Computed values

[DFT (PBE)] orthorhombic zirconium germanate (ZrGeO₄) (F222), As_O center (3-fold site), (110) biaxial strain ε∥ = +1.5% (ordered-cell indexing), 1 of 20 sublattice sites (remark: doubtful: it includes the strain energy of another functional's geometry): substitution energy E_sub = 6.1 eV
[DFT (PBE)] tetragonal NaLuO₂ (I4₁/amd), (001) surface plane, film 10.1 angstroms in thickness: ionization potential = 4.3 eV
[RPBE] monoclinic Ti₃SeS₂ (Cm), (010) surface plane, film 8.2 angstroms in thickness: work function = 3.2 eV
[DFT (PBE)] trigonal Ga₃SbAs₂ (P3m1), neutral V_As center (site 2 of 2), 24-site supercell: theoretical energy gap between occupied and unoccupied states = 0.000 eV
[SevenNet-l3i5 (machine-learned potential)] rhombohedral calcium nitride bromide (Ca₂NBr) (R3̄m): heat of formation = -1.5 eV/atom
[BLYP] monoclinic SnSi₃CGe₃ (Cm), (010) surface plane, film 11.4 angstroms in thickness: theoretical Eg = 0.0 eV
[HSE06@PBE] monoclinic BaSeS (Cc), (010) surface plane, film 7.2 angstroms in thickness: ionization potential = 4.3 eV
[DFT (PBE)] orthorhombic In₆Ga₂Te₇S (Amm2): lattice parameter a = 6.935 Å, b-axis length = 12.01 Å, c-axis length = 12.06 Å, ρ = 5.800 g/cc, mean nearest-neighbour (NN) spacing = 2.861 Å, average distance from Ga to its 4 nearest neighbors = 2.686 Å
[rVV10] CdI2-type magnesium iodide, free-standing 2D crystal, 2-layer: electron affinity = 3.0 eV
[DFT (PBE)] tetragonal YCoGa₅ (P4/mmm), neutral V_Co center, 28-site supercell: average DOS within approximately ±0.4 eV of the Fermi level = 0.400 states/eV per atom
[PET-OMat-S (machine-learned potential)] orthorhombic PtNiSi₂ (Pmn2₁), (100) surface plane, film 5.3 angstroms in thickness: surface energy γ = 1.5 J/m²
[DFT (PBEsol)] monoclinic InGaO₃ (Cm): heat of formation = -1.7 eV/atom